We ran DFT (r2SCAN) on orthorhombic VCrB2 (vanadium chromium boride) (space group Amm2, No. 38) and found that its a is 2.926 Å, its b is 2.971 Å and its c-axis length is 7.892 Å. When manganese substituting for yttrium in tetragonal Y2BiO2 (yttrium bismuth oxide) (space group I4/mmm, No. 139) (1/10 substitution) is calculated with DFT (r2SCAN), the a is 3.847 Å, the c-axis length is 13.46 Å, the ⟨d_NN⟩ (dopant site, 4-fold coordination) is 1.889 Å and the volume change per atom is -1.320 %. We ran DFT (r2SCAN) on tetragonal TaW3Mo2 intermetallic (space group P4/mmm, No. 123) and found that its a is 3.181 Å, its c-axis length is 9.557 Å, its density ρ is 15.88 g/cc, its average nearest-neighbor distance is 2.744 Å and its average distance d_avg from W to the 8 nearest atoms is 2.746 Å. We ran DFT (r2SCAN) on La substituting for Sc in ScNiZn4 (space group Pmma) (1 in 4) and found that its a is 7.233 Å, its b is 3.981 Å, its c-axis length is 6.505 Å, its average distance from the impurity site to its closest neighbour is 2.561 Å and its volume change per atom is 4.077 %. When iodine substituting for tellurium (site 1 of 2) in monoclinic In2Ag2SeTe3 (space group C2, No. 5) (dopant: I, 16.7%) is calculated with DFT (r2SCAN), the a is 14.29 Å, the b is 6.488 Å, the c-axis length is 6.470 Å, the ⟨d_NN⟩ (dopant site, 4-fold coordination) is 3.066 Å and the volume change per atom is 3.388 %. We ran DFT (r2SCAN) on cadmium substituting for magnesium in half-Heusler NiMgSb (dopant: Cd, 25%) and found that its a is 6.062 Å, its ⟨d_NN⟩ (dopant site, 4-fold coordination) is 2.643 Å and its volume change per atom is 1.474 %. We ran r²SCAN+rVV10 on triclinic Mo3Ta2S5Se5 (space group P1, No. 1) and found that its a is 3.311 Å, its b is 6.561 Å and its c-axis length is 14.43 Å. When TaNb3V2C3 (space group P3m1) is calculated with DFT (r2SCAN), the a is 3.058 Å and the c-axis length is 14.46 Å. When monoclinic Nb5W2Mo5 intermetallic (space group C2/m, No. 12) is calculated with DFT (r2SCAN), the a is 9.642 Å, the b is 4.524 Å and the c-axis length is 9.667 Å. We ran DFT (r2SCAN) on monoclinic Sn4GeSi9 (space group Cm, No. 8) and found that its a is 7.039 Å, its b is 4.064 Å and its c-axis length is 23.70 Å. We ran DFT (r2SCAN) on cadmium substituting for gallium (site 2 of 3) in monoclinic AgInGa4Te8 (silver indium gallium telluride) (space group C2, No. 5) (dopant: Cd, 25%) and found that its a is 8.838 Å, its b is 12.14 Å, its c-axis length is 8.623 Å, its ⟨d_NN⟩ (dopant site, 4-fold coordination) is 2.815 Å and its volume change per atom is 1.877 %. When rubidium substituting for potassium (site 1 of 2) in hexagonal KSe (potassium selenide) (space group P-62m, No. 189) (1/18 substitution) is calculated with DFT (r2SCAN), the a is 8.949 Å, the c-axis length is 6.057 Å, the ⟨d_NN⟩ (dopant site, 6-fold coordination) is 3.388 Å and the volume change per atom is 0.747 %.